Fr<sub>3</sub>ScS<sub>3</sub> in C2/m | r2SCAN+rVV10 | formation energy: -1.67 eV per atom
RbNiNp<sub>2</sub>S<sub>4</sub> in Cmcm | r2SCAN meta-GGA | formation energy: -1.72 eV per atom
Ca2HfH8 in Imm2 | r2SCAN meta-GGA | formation energy: -0.56 eV per atom
C<sub>12</sub>H<sub>12</sub>Dy<sub>2</sub>N<sub>2</sub>O<sub>16</sub> in P-1 | r2SCAN+rVV10 | formation energy: -1.18 eV per atom
LiBaHf<sub>2</sub>F<sub>11</sub> in I4/m | r2SCAN meta-GGA | formation energy: -4.04 eV per atom
Nb14WSb in Cmmm | r2SCAN meta-GGA | formation energy: -0.05 eV per atom
K<sub>2</sub>Li<sub>2</sub>PdO<sub>4</sub> in C2/m | r2SCAN meta-GGA | formation energy: -1.43 eV per atom
Sr<sub>8</sub>Ag<sub>2</sub>Si in Cm | r2SCAN meta-GGA | formation energy: -0.13 eV per atom
cesium lead gallium selenide CsPbGaSe₃ in Cmcm, No. 63 | r2SCAN+rVV10 | formation energy: -0.94 eV per atom
ScSnH in P-6m2 | r2SCAN meta-GGA | formation energy: -0.62 eV per atom
CaCo<sub>2</sub>N<sub>2</sub> in I4/mcm | r2SCAN meta-GGA | formation energy: -0.30 eV per atom
Mg<sub>2</sub>Mn<sub>3</sub>O<sub>7</sub> in P-1 | r2SCAN+U | formation energy: -2.31 eV per atom
CuMnRhSe4 in Imma | r2SCAN meta-GGA | formation energy: -0.57 eV per atom
SrFe<sub>2</sub>AsN in Cmcm | r2SCAN meta-GGA | formation energy: -0.62 eV per atom
Y<sub>7</sub>Ge<sub>3</sub>N<sub>2</sub> in Cmmm | r2SCAN meta-GGA | formation energy: -1.05 eV per atom
Rb<sub>2</sub>NiPt<sub>2</sub>Se<sub>4</sub> in Fmmm | r2SCAN+rVV10 | formation energy: -0.76 eV per atom
Mg2Co3Ge in P63/mmc | r2SCAN meta-GGA | formation energy: -0.14 eV per atom
Ce<sub>2</sub>Rh<sub>3</sub>Bi<sub>5</sub> in Cmc2<sub>1</sub> | r2SCAN meta-GGA | formation energy: -0.55 eV per atom
Mg<sub>4</sub>Ir<sub>2</sub>InGe in P-6m2 | r2SCAN meta-GGA | formation energy: -0.40 eV per atom
UHfN<sub>2</sub> in R-3m | r2SCAN meta-GGA | formation energy: -1.79 eV per atom
La<sub>2</sub>Ir<sub>4</sub>ZnSn<sub>3</sub> in P-4m2 | r2SCAN meta-GGA | formation energy: -0.63 eV per atom
FePdCu in C2/m | r2SCAN meta-GGA | formation energy: -0.04 eV per atom
Ba<sub>3</sub>PdAs<sub>4</sub> in Immm | r2SCAN+rVV10 | formation energy: -1.07 eV per atom
WCs₂Br₄F₂ in C2/m, No. 12 | r2SCAN+U+rVV10 | formation energy: -1.88 eV per atom